DFT results

Task: estimate the r2SCAN+rVV10 result for a vacuum-separated ZrO₂ (111) slab containing 4 cation planes and constructed from the non-centrosymmetric orthorhombic structure (space group Pca2_1) (polar axis c, bare) (remark: not checked against measurements).
Answer: energy of the parent bulk crystal relative to the bulk monoclinic (P21/c) phase 34.8 meV per cation and electron potential energy in vacuum outside the positive polar surface minus that outside the negative one -1.07 eV

Task: estimate the LDA on r2SCAN+rVV10 geometries result for a vacuum-separated HfO₂ (101) slab containing 8 cation planes and constructed from the non-centrosymmetric orthorhombic structure (space group Pca2_1) (polar axis c, with 4 H2O taken up on each face per 36 Å² cell) (remark: not checked against measurements).
Answer: energy of the parent bulk crystal relative to the bulk monoclinic (P21/c) phase 48.6 meV per cation

Q: What does r2SCAN+rVV10 give for a free-standing (001) film of 4 cation layers cut from tetragonal (P42/nmc) Hf0.5Zr0.5O2 (indexed on a 3.6 × 3.6 × 5.2 Å cell, Hf and Zr in alternate planes, bare) (remark: not checked against measurements)?
A: The energy of the parent bulk crystal relative to the bulk monoclinic (P21/c) phase is 94.5 meV per cation.